Calculated properties

| compound | space group | functional | V/N [Å³ per atom] |
|---|---|---|---|
| CaOF | C2/m, no. 12 | SevenNet-0 (machine-learned potential) | 13.4 |
| PbGe2SSe2 | Imm2, no. 44 | DFT (r2SCAN) | 25.0 |